Simulation summary

Crystal  Functional  Remark  Result
CuInTe2(110) (I-42d) with a CdZnTe2(100) (P-4m2) [zincblende (110)] overlayer  r2SCAN+rVV10  -  work of separation per unit area 0.85 J/m2; minimum interfacial distance 2.56 Å; dipole potential step across the interface 0.01 eV
CdGeAs2(100) (I-42d) with a PdSe(001) (P4_2/mbc) overlayer  r2SCAN+rVV10  -  work of separation per unit area 1.05 J/m2; minimum interfacial distance 2.39 Å; dipole potential step across the interface 0.92 eV
SnWO4(010) (Pnna) with a MoO2(10-1) (P2_1/c) overlayer  r2SCAN+rVV10  this method failed a lab check: work of separation  work of separation per unit area 0.52 J/m2
Ba2HfS4(001) (I4/mmm) with a ZrO2(100) (Pca2_1) overlayer  r2SCAN+rVV10  -  work of separation per unit area 0.92 J/m2; minimum interfacial distance 2.70 Å; dipole potential step across the interface 1.63 eV
AlGaN2(010) (Pmc2_1) [wurtzite (10-10)] with a Ta2Se3(10-1) (P2_1/m) overlayer  r2SCAN+rVV10  this method failed a lab check: work of separation  work of separation per unit area 0.53 J/m2
C(0001) (P6_3/mmc) with a NbIr(101) (P4/mmm) overlayer  r2SCAN+rVV10  -  work of separation per unit area 0.82 J/m2; minimum interfacial distance 2.35 Å; contact potential difference 0.13 eV
YSi(010) (Cmcm) with a SrTl(110) (Pm-3m) overlayer  r2SCAN+rVV10  -  work of separation per unit area 1.19 J/m2; minimum interfacial distance 2.95 Å; contact potential difference 0.70 eV
SrCaGe(001) (Pnma) with a BAs(110) (F-43m) overlayer  r2SCAN+rVV10  -  work of separation per unit area 0.92 J/m2; minimum interfacial distance 2.53 Å; dipole potential step across the interface 2.39 eV